* Ta5N6 (P63/mcm), Ti(i): PBEsol on r2SCAN geometries (remark: not checked against measurements) Ti defect formation energy (reference: elemental bulk Ti) -0.70 eV
* AlTi2C (P63/mmc), V_C–N complex, N next to 6 Ti, including the vacancy's formation, N taken from NH3 with release of H2, removed C referred to the pure element: DFT-r2SCAN (remark: not checked against measurements) energy of solution ΔE_sol (ZPE not included) -1.09 eV, dissolution energy including zero-point vibrational energy -1.51 eV
* interstitial W in amorphous HfO2, charge 0, mean over cells' lowest sites: DFT-r2SCAN (remark: not checked against measurements; a learned potential made the glass; the glass settled further in some cells) formation energy in the W-rich limit (bulk W reference) 4.39 eV, solution energy relative to an isolated W atom -3.53 eV
* Nb (Im-3m), one fluorine atom captured by a single vacancy, F next to 5 Nb, including the vacancy's formation, F taken from HF with release of H2: DFT-r2SCAN (remark: not checked against measurements) energy of solution ΔE_sol (ZPE not included) 1.70 eV, dissolution energy including zero-point vibrational energy 1.63 eV